Task: estimate the DFT (r2SCAN) result for Ca$_2$Pd$_3$PtAs$_3$ [Imm2].
Answer: atomic volume 20 A^3/atom

Task: estimate the r2SCAN+rVV10 result for KB$_5$C [Pnma].
Answer: E$_f$ -0.2 eV/atom

Q: What does DD-RSH-CAM with spin-orbit coupling give for thallium indium diselenide (TlInSe$_2$) [I4/mcm]?
A: The calculated difference between the lowest direct and fundamental band gaps (E$_{dir}$ − E$_g$) in DD-RSH-CAM is 0.00 eV.

Task: estimate the DFT (r2SCAN) result for NaGaS [C2/m].
Answer: magnetic moment 0.0 μB per atom